When an O atom (bonded to H and C, and to Si of the surface) of intact adsorbed iPrOH on dried amorphous SiO2, with strained, exposed Si and 1.4 free OH per nm² (coverage 0.69 per nm²) is calculated with r2SCAN+rVV10 (remark: one small patch, and a learned potential made the glass; the surface is metastable, as it has a lower form; at best metastable, as a reacted form is lower), the O–H bond length is 0.97 angstrom, the O–C bond length is 1.50 angstrom, the interatomic distance of the O-Si bond (adsorbate to substrate) is 1.82 angstrom and the perpendicular height above the outermost heavy atom of the adsorbate-free substrate is 0.2 angstrom.
We ran PBE0-D3(BJ) on the gas-phase reaction TiCl2(NMe2)2 → TiCl(NMe2)2 + Cl and found that its BDE at 298 K is 434.5 kJ mol⁻¹ and its entropy of reaction, ΔS_rxn (T = 298 K, P = 1 bar) is 139 J/(mol K).
When the reaction 1/2 H2(g) → H(surface) on H/Al(100) with 25.1 H atoms nm⁻² adsorbed on the originally clean surface (surface unit cell of 1.27 nm²) is calculated with rev-vdW-DF2//r2SCAN+rVV10 (remark: r2SCAN+rVV10 missed its lab check; a rebuilt layer, which a real surface needn't reach), the mean ΔE_rxn from zero up to this coverage is 0.02 eV and the mean reaction energy between 18.9 nm⁻² and this coverage is -0.02 eV.
When a Ruddlesden-Popper Sr2TiO4 supercell (4 f.u.) containing 1 La on the Sr sublattice and 1 Al on the Ti sublattice (lowest arrangement found, stress-free, space group Pmm2, the ideal Ruddlesden-Popper cell's axes a ≤ b) is calculated with DFT (PBEsol) (remark: not checked against measurements), the cell length a is 3.839 angstrom, the b is 3.839 angstrom, the cell length c is 12.492 angstrom, the V/Z is 92.06 Å3, the mean interoctahedral B–X–B bond angle is 177.0 deg and the maximum absolute deviation of the lattice angles α, β, γ from 90° is 0.1 deg.
We ran DFT (r2SCAN) on SiGe (F-43m) with In on 3.7% of the Si sites (8.7×10²⁰ cm⁻³) (ordered alloy, periodic array of neutral dopants, at the undoped r2SCAN lattice, no spin-orbit coupling) (remark: the same calculation in HSE06 missed its lab check) and found that its optical (conductivity) effective mass of holes is 0.333 m_e and its bare free-carrier plasmon energy is 1.90 eV.
We ran ωB97M-V//ωB97X-D3(BJ) on gaseous CoF(CO)2 (name: dicarbonylfluorocobalt) and found that its lowest-energy spin multiplicity is 3.
When an O atom (bonded to 3 In and 1 Zn; 3.45 Å from the defect) at an O vacancy (charge 0; the missing O was bonded to 2 In and 2 Zn; nearest metals Zn at 1.5 Å, In at 1.9 Å, In at 2.4 Å, Zn at 2.6 Å and Zn at 3.0 Å) in amorphous In-Zn oxide (In:Zn = 1:3) is calculated with DFT (r2SCAN) (remark: not checked against measurements; a learned potential made the glass; it may ionize in a larger cell; includes a lasting rearrangement of the glass; with the core hole its sign may differ), the O 1s XPS binding energy shift (initial-state approximation) referenced to the mean of all O sites in the defect-free film is 0.40 eV and the O 1s binding energy shift without final-state effects, relative to the same atom in the absence of the defect is 0.22 eV.
We ran PBEsol on r2SCAN+rVV10 geometries on Ta dopant on the Hf site at the 180° (010) domain wall in orthorhombic Pca2_1 Hf0.5Zr0.5O2 (same tetragonal pattern in both domains, no polar-layer offset, cation species alternating by plane along [001], defect charge +1, site (0, 0, 0) of the nonpolar parent cell, wall area per defect 53 Å², wall moving by the shift-inside path (O stays within its cation tetrahedron)) (remark: not checked against measurements) and found that its domain-wall motion barrier without the defect, for the same wall area is 0.127 eV.
We ran r2SCAN-D4//ωB97X-D3(BJ) on the gas-phase dissociation ZrCl(OH)3 → Zr(OH)3 + Cl (remark: not checked against measurements) and found that its D_0 is 5.14 eV.
We ran transition-state theory on HSE06-D3(BJ)//r2SCAN+rVV10 with a ωB97M-V cluster correction on the etch step (*GeH)(*Si)2SiH + HCl(g) → (*GeH)(*Si)SiHCl + *SiH (HCl breaking the Si-Si back bond) on H-terminated Si0.5Ge0.5(100)-(2×1) with one H per dimer atom (reactant geometry at Si: r(Si–H) = 1.49, r(Si–Si) = 2.35 and 2.36, r(Si–Ge) = 2.46 Å, scissile bond 2.36 Å, A_cell = 1.22 nm²) (remark: r2SCAN+rVV10 missed its lab check on barriers; a lower path may exist; one random arrangement of the alloy) and found that its log10 of the reaction rate per free site in s⁻¹ from the gas phase at 1 Torr and 25 °C is -19.0, its log10 of the reaction rate per free site in s⁻¹ from the gas phase at 1 Torr and 250 °C is -9.5, its log10 of the reaction rate per free site in s⁻¹ from the gas phase at 1 Torr and 600 °C is -4.2, its base-10 logarithm of the first-order rate constant in s⁻¹ for reaction of the adsorbed reactant at 25 °C is -12.8 and its base-10 logarithm of the first-order rate constant in s⁻¹ for reaction of the adsorbed reactant at 250 °C is -2.2.
We ran harmonic transition-state theory on optB88-vdW//rev-vdW-DF2 on dissociation of adsorbed SiH2Cl2 into SiHCl2* and H* on Si-terminated TaSi2(10-12) (remark: the same calculation in rev-vdW-DF2 missed its lab check on barriers) and found that its 200 °C forward rate constant, log10(k/s⁻¹) is 12.9, its 300 °C forward rate constant, log10(k/s⁻¹) is 13.0, its 400 °C forward rate constant, log10(k/s⁻¹) is 13.0, its log10 of the backward rate constant in site⁻¹ s⁻¹ at 300 °C and unit coverages is 9.0 and its log10 of the reactive uptake coefficient per gas-surface collision at T = 300 °C is 0.0.
We ran binary-encounter-Bethe (BEB) theory on Hartree-Fock orbitals with an ωB97M-V threshold on gaseous GeCl3(NH2) (name: aminotrichlorogermane) (remark: not checked against measurements) and found that its total cross section for ionization by electron impact at 12 eV is 0.114 Å², its total cross section for ionization by electron impact at 15 eV is 1.32 Å², its total cross section for ionization by electron impact at 20 eV is 4.63 Å², its total cross section for ionization by electron impact at 30 eV is 9.31 Å², its total cross section for ionization by electron impact at 50 eV is 13.2 Å² and its total cross section for ionization by electron impact at 70 eV is 14.0 Å².
We ran harmonic transition-state theory on RPBE//rev-vdW-DF2 on the dissociation of adsorbed COOH into adsorbed CO2 and H on Co(0001) and found that its 200 °C forward rate constant, log10(k/s⁻¹) is 4.9, its 300 °C forward rate constant, log10(k/s⁻¹) is 6.4, its 400 °C forward rate constant, log10(k/s⁻¹) is 7.5 and its log10 of the backward rate constant in site⁻¹ s⁻¹ at 300 °C and unit coverages is -2.5.
We ran r2SCAN + SOC + Boltzmann transport with a constant relaxation time on full-Heusler LiIrGa2 (cell and coordinates from the r²SCAN meta-GGA) (remark: the same calculation in r2SCAN missed its lab check on Hall coefficients for a constant mean free path) and found that its 295 K ordinary Hall coeff. (low field, − for electrons, + for holes) is 1.07 ×10⁻¹⁰ m³/C.
When one H2 molecule in amorphous SiOₓ with x = 1.5 (modelled as Si44O66) is calculated with transition-state theory on r2SCAN on r2SCAN+rVV10 geometries (remark: not checked against measurements; the glass is a bond-switching model; uncertain by an order of magnitude or more; a real film may be far more permeable), the lg P at 25 °C (permeability P in mol/(m·s·Pa), dilute permeant, median over 5 cells) is -20.9, the lg P at 200 °C (permeability P in mol/(m·s·Pa), dilute permeant, median over 5 cells) is -17.9, the lg P at 400 °C (permeability P in mol/(m·s·Pa), dilute permeant, median over 5 cells) is -16.4 and the lg P at 900 °C (permeability P in mol/(m·s·Pa), dilute permeant, median over 5 cells) is -14.7.
We ran rev-vdW-DF2 on SiBr3 adsorbed on Si-terminated ZrSi2(021) (axes c < a < b) and found that its smallest bond length between Br of the adsorbate and Zr of the surface is 3.13 angstrom, its shortest adsorbate-surface Si-Si bond length is 2.31 angstrom and its length of the longest Br-Si bond within the adsorbed species is 2.29 angstrom.
When a surface O atom (bonded to Zr, and to Zr of the adsorbate; 0.3 Å above the adsorbate-free surface's top heavy atom) beside the adsorbed product of the step (O)2Zr(C5H5)(NMe2)* + H2O → (O)2Zr(C5H5)(OH)* + HNMe2 (earlier: ZrCp(NMe2)3 binds at O-H and loses NMe2 as HNMe2, then the grafted group loses NMe2 as HNMe2 to another O-H) on monoclinic ZrO2(-111) hydroxylated to 4.5 bridged OH groups/nm² (0.75 nm⁻² coverage) is calculated with HSE06 ΔSCF on r2SCAN+rVV10 geometries (remark: its lab check passed, but had no case like this; the product may have lower forms), the O 1s core-electron binding energy (CEBE) from the adsorbate-free substrate's vacuum level on a scale anchored to one measured line is 533.92 eV and the XPS chemical shift of O 1s from the substrate component is -0.71 eV.
When half-Heusler MgNiSb (cell and coordinates from the r²SCAN meta-GGA) is calculated with r2SCAN + Boltzmann transport with a constant relaxation time (remark: this method missed its lab check on Hall coefficients for a constant mean free path), the 295 K ordinary Hall coeff. (low field, − for electrons, + for holes) is 1.76 ×10⁻¹⁰ m³/C.
We ran PBE0-D3(BJ)/SMD//B3LYP-D4 with 12 explicit outer waters on the aqueous equilibrium [Cr(HO2)(H2O)5]²⁺ ⇌ [Cr(HO2)(OH)(H2O)4]⁺ + H⁺ (ligand, in any protonation state: peroxide) (remark: the same calculation in ωB97M-V/SMD missed its lab check; the method's mean absolute error on like measurements is 2.2 log units) and found that its −log Ka at 25 °C is 1.0.
When the reaction AlH2(acac)* → AlH(acac)* + H* on Al/Ir-terminated IrAl(110) (acac: acetylacetonate) is calculated with r2SCAN+rVV10//rev-vdW-DF2 (remark: the same calculation in rev-vdW-DF2 missed its lab check), the Ea,app (from the gas-phase reactant) is -4.13 eV.
When interstitial Pt in TiAlN2 (I41/amd) (an ordered alloy) is calculated with DFT (r2SCAN) (remark: not checked against measurements), the Pt defect formation energy (reference: elemental bulk Pt) is 9.55 eV.
We ran transition-state theory on optB88-vdW//r2SCAN+rVV10 on the reaction [C5H9O2]* + Ru(EtCp)2 → EtCp* + [C5H9O2]Ru(EtCp) (Ru(EtCp)2 = bis(ethylcyclopentadienyl)ruthenium) at a full inhibitor layer of pivalic acid (bound by tBuCOOH + NH2* → C5H9O2* + NH3; 3.4 per nm²), less one molecule per cell, on amorphous Si3N4, surface groups: 4.3 NH2/nm² + 4.3 NH/nm² (10 Pa gas pressure, 1.16 nm² cell) (remark: not checked against measurements; from a constrained structure, not a true saddle; its edge-sharing tetrahedra may be unusually reactive; one patch of a glass that a learned potential made; the slab has a lower form; with estimated vibrations) and found that its log k (base 10, k in s⁻¹) for the surface reaction from the adsorbed state at 250 °C is -46.6.
When gaseous Ge(allyl)Cl3 (name: (allyl)trichlorogermane) is calculated with ωB97M-V without VV10//ωB97X-D3(BJ), the dipole moment is 2.64 D.
We ran ωB97M(2)//PBE0-D3(BJ) on the gas-phase reaction Zn(NEt2)2 + H2S → Zn(NEt2)(SH) + HNEt2 (remark: not checked against measurements) and found that its reaction enthalpy at 298 K is -69.4 kJ mol⁻¹.
We ran HISS on interstitial hydrogen near the interface between amorphous HfO2 and the underlying amorphous SiO2 (distance to interface 2 = 0.5 Å, in a-SiO2, CN(O) = 1 at q = +1, CN(Si) = 1 at q = -1) (remark: one site in one model; the same calculation in HSE06 missed its lab check) and found that its defect level (+1/-1) above EV of a-HfO2 is 4.65 eV.
When an O vacancy (charge +1; the missing O was bonded to 2 Ga and 1 Zn; nearest metals Ga at 1.7 Å, Ga at 1.8 Å, Zn at 3.3 Å, Ga at 3.9 Å and In at 3.9 Å) in amorphous InGaZnO4 of low density (5.24 g/cm³) is calculated with LAK on r2SCAN geometries (remark: not checked against measurements; a learned potential made the glass; this form is never the stable one in HSE06), the In, Ga and H hyperfine-induced ESR width (SD of the full spectrum about its centre) is 73.8 mT, the RMS field spread σB of the whole In, Ga and H EPR hyperfine pattern about its center of gravity (largest single-nucleus contribution excluded) is 13.1 mT and the participation ratio P of the spin distribution (~170-atom cell, whole cell = 1) is 0.042.
We ran RPBE on fluorine diffusing interstitially in bcc Ta (path: the lowest for long-range travel) (remark: the same calculation in PBEsol missed its lab check) and found that its lowest principal component of the activation elastic dipole tensor, transition state minus the orientation average of the ground state (positive if the crystal expands) is 0.4 eV, its second-largest eigenvalue of the migration dipole tensor P_sad − ⟨Pgs⟩, ground state averaged over its orientations, positive sign for dilation is 2.4 eV and its ΔP_max, largest principal elastic dipole of the transition state after subtracting the orientation-averaged ground-state dipole (positive for dilatation of the crystal) is 2.4 eV.
We ran r2SCAN ΔSCF on r2SCAN+rVV10 geometries on a C atom (bonded to H, 2 C and Ru; one of 4 alike) of intact adsorbed tricarbonyl(1,3-cyclohexadiene)ruthenium on hydroxyl-covered monoclinic HfO2(-111) with OH densities of 2.3 nm⁻² (terminal) and 2.3 nm⁻² (bridging) (0.76 nm⁻² coverage) (remark: its lab check passed, but had no case like this) and found that its C 1s core-electron binding energy (CEBE) from the adsorbate-free substrate's vacuum level on a scale anchored to one measured line is 289.95 eV.
When a C atom (bonded to 3 H and C) of intact adsorbed RuCpEt(CO)2 on (2×2)-O_hcp/Ru(0001) at θ_O = 0.25 (0.99 nm⁻² coverage) is calculated with r2SCAN on r2SCAN+rVV10 geometries (remark: at best metastable, as a reacted form is lower; the hole is probably overscreened in this small cell), the Bader charge of C with the core hole (hole charge included) is -1.10 e and the number of electrons gained by the adsorbate on core-hole formation from Bader analysis, which overestimates the charge transfer is 0.69.
We ran harmonic transition-state theory on RPBE//rev-vdW-DF2 on SiH(CH3)2(a) → SiHCH3(a) + CH3(a) on the nickel (111) surface and found that its 200 °C forward rate constant, log10(k/s⁻¹) is 4.1, its 300 °C forward rate constant, log10(k/s⁻¹) is 5.5, its 400 °C forward rate constant, log10(k/s⁻¹) is 6.5 and its log10 of the backward rate constant in site⁻¹ s⁻¹ at 300 °C and unit coverages is 7.5.
When the removal of one surface atom as MoCl4(g) on Cl/Mo(110) with 14.3 Cl atoms nm⁻² adsorbed on the originally clean surface (surface unit cell of 0.84 nm²) is calculated with rev-vdW-DF2//r2SCAN+rVV10 (remark: not checked against measurements; a rebuilt layer, which a real surface needn't reach; an upper bound), the removal energy at the easiest site found, with any ligands taken from the surface is -0.14 eV.
We ran PBE0-D3(BJ) on the gas-phase reaction RuCpEt(CO)2 → RuCpH(CO)2 + C2H4 (remark: not checked against measurements) and found that its reaction enthalpy at 298 K is 72.5 kJ mol⁻¹ and its entropy of reaction, ΔS_rxn (T = 298 K, P = 1 bar) is 156 J/(mol K).